Calculated properties

With r2SCAN, we obtain for the (100) surface of ytterbium nickel borocarbide [I4/mmm] (5.2 Å slab) a WF of 4.02 eV. With PBEsol, we obtain for a (110)-oriented slab of Ca3Pd2Au (approximately 7 Å thick, with Hg on the outermost Au sites) a WF of 3.15 eV.